DFT results

According to revPBE, GdAgGe [P-62m] has a spin moment at the Gd site of 6.98 μB.
According to revPBE, Ba2GdInTe5 [Cmc21] has a spin moment at the Gd site of 6.91 μB.
According to HSEsol, Rh2GdSi2 [I4/mmm, tetragonal] has a spin moment at the Gd site of 7.13 μB.
According to RPBE, cubic Laves phase Pt2Gd has a spin moment at the Gd site of 6.95 μB.